formula & symmetry & case & theory & remark & electron work function [eV] \\
\hline
ZrAuCu & - & (100) film, about 8 Å thick, with Ag for the outermost Au & r2SCAN meta-GGA & - & 3.84 \\
Hf2WIrO8 (010) surface & Cmm2, No. 35 & 10.2-Å-thick slab & DFT (PBEsol) & - & 4.63 \\
CoNiCu3 & - & thin (11-20)-oriented layer, thickness ≈ 7 Å, Ir substituted for the outermost Co & HSE06 hybrid DFT & doubtful & 4.37 \\
Pd4Ag5 & I4/mmm & (001) surface, 4.0 Å film & SOGGA & - & 4.74 \\
MoCo3Al2 (110) surface & P4/mmm, No. 123 & 7.7-Å-thick slab & DFT (PBEsol) & - & 4.80 \\
HfZr2 (10-10) surface & P6/mmm, No. 191 & 12.9-Å-thick slab & r2SCAN+D3(BJ)-ATM & - & 3.17 \\
TiMn2S6 & - & freestanding sheet & DFT-LDA & - & 5.83 \\
Ta3Nb4Mn (110) surface & P4/mmm, No. 123 & 6.8-Å-thick slab & HSE06 hybrid DFT & doubtful: the cells may be in different spin or electronic states, so their differences needn't come from the stated change & 4.62 \\
Ca7Pd2Au2 & Imm2 & (010) surface, 7.6 Å film & r2SCAN meta-GGA & - & 3.01 \\
V2Fe (10-10) surface & P-3m1, No. 164 & 14.0-Å-thick slab & DFT-LDA & - & 4.27 \\
MgAuIn (110) surface & F-43m, No. 216 & 9.1-Å-thick slab & DFT-LDA & - & 4.12 \\
MnFe2Pt (100) surface & I4/mmm, No. 139 & 3.6-Å-thick slab & HSE12s & not the ground state & 3.94 \\